Calculated properties

Calculations on rhombohedral BiAlO3 (start: r²SCAN, carriers: electrons) with G0W0 from r2SCAN, with spin-orbit coupling where it matters, averaged at 300 K yield a mean electron mass by G0W0 of 0.48 mₑ.